PBE predicts that trigonal MoTiN2 (No. 164) (remark: doubtful: it includes the strain energy of another functional's geometry) has an E_form of -0.98 eV per atom. PBEsol predicts that MoSi2-type Al2Fe has an E_form of -0.37 eV per atom. Measurements on Al2Fe (P-1) find a formation enthalpy of -18.9 kcal/mol, or -0.273 eV/atom (298 K). MACE-MPA-0+D3(BJ) (machine-learned potential) predicts that monoclinic ordered In0.75Ga0.25Se (No. 8) has an E_form of -0.52 eV per atom. r2SCAN gives cubic GaMo4Se8 (No. 216) (remark: doubtful: it includes the strain energy of another functional's geometry) an E_form of -0.68 eV per atom. PET-MAD-S 1.6+D3(BJ) (machine-learned potential) predicts that Sn5GeN8 (Pm) has an E_form of 0.12 eV per atom. TPSS gives rhombohedral InScO3 (No. 155) an E_form of -2.59 eV per atom. PBE predicts that monoclinic ZrGeSi4N8 (No. 6) has an E_form of -0.80 eV per atom. PBE predicts that Pb2MoWO8 (I-4) has an E_form of -1.91 eV per atom. PBE+D3(BJ) predicts that monoclinic In4TeSeS2 (No. 8) has an E_form of -0.47 eV per atom. PET-MAD-S 1.6 (machine-learned potential) gives orthorhombic MoGeSi (No. 65) an E_form of -0.25 eV per atom. PBEsol gives tetragonal NbCrO4 (No. 119) an E_form of -2.41 eV per atom. SevenNet-0 (machine-learned potential) gives monoclinic Sr5SbP2O12 (No. 10) an E_form of -2.36 eV per atom.